First-principles data

compound  space group  case  method  remark  result
rhombohedral Hf₂VNi₃  R-3m  -  r²SCAN+rVV10  doubtful: it includes the strain energy of another functional's geometry  ΔEf -0.34 eV/atom
tetragonal Ru₂Al₃  I4/mmm  +0.75% uniaxial strain parallel to [100]  DFT (LDA)  -  calculated VBM–CBM gap 0.00 eV